Simulation summary

| Formula | Symmetry | System | Method | Remark | Result |
|---|---|---|---|---|---|
| CaTaO3 | No. 221 | - | PBE | - | density of states within about 0.4 eV of the Fermi energy 0.233 states/eV per atom |
| NbWS4 | No. 1 | - | optB88-vdW | doubtful | density of states within about 0.4 eV of the Fermi energy 0.427 states/eV per atom |
| Si6C5Ge | No. 25 | Al substituting for Si (Al_{Si}) (site 3 of 4), 1 in 24 | r2SCAN | - | density of states within about 0.4 eV of the Fermi energy 0.050 states/eV per atom |
| TiS2 | No. 164 | neutral Ti vacancy (V_{Ti}), 27-atom cell | PBE | - | density of states within about 0.4 eV of the Fermi energy 0.363 states/eV per atom |
| NbZrCN | No. 123 | - | PBEsol | - | density of states within about 0.4 eV of the Fermi energy 0.361 states/eV per atom |
| NbTi3O8 | Cmmm | V substituting for Ti (site 2 of 2), 1 in 6 | PBEsol | - | density of states within about 0.4 eV of the Fermi energy 0.404 states/eV per atom; spin polarisation in the vicinity of the Fermi level 30.68 %; M_tot per cell 2.774 Bohr magnetons; largest local spin magnetic moment μ_spin 1.710 Bohr magnetons |
| Zr2AlN | No. 194 | - | LDA | - | density of states within about 0.4 eV of the Fermi energy 0.380 states/eV per atom |
| Cu3Au5 | I4/mmm | neutral Cu vacancy (next to 10 Au and 2 Cu), 32-atom cell | PBEsol | - | density of states within about 0.4 eV of the Fermi energy 0.282 states/eV per atom |